Calculations on the aqueous equilibrium [Ta(C2H3O2)(OH)5]⁻ ⇌ [TaO(C2H3O2)(OH)4]²⁻ + H⁺ (ligand, in any protonation state: acetate) with ωB97M-V/C-PCM//B3LYP-D4 with no outer waters and a literature proton hydration energy (remark: the same calculation in ωB97M-V/SMD missed its lab check) yield an acid dissociation constant (pKa) at 25 °C of 12.7. With ωB97M-V/SMD//B3LYP-D4 with 12 explicit outer waters, we obtain for the aqueous-phase conversion of [Ce(C₂H₆O₇P₂)(OH)(H₂O)₅]⁺ to [Ce(C₂H₅O₇P₂)(OH)(H₂O)₄] with release of H₂O and H⁺ (ligand, in any protonation state: 1-hydroxyethane-1,1-diphosphonate) (remark: this method missed its lab check; the method's mean absolute error on like measurements is 1.6 log units) an acid dissociation constant (pKa) at 25 °C of -1.3 and a standard molar Gibbs energy of reaction at 25 °C of -7.4 kJ mol⁻¹.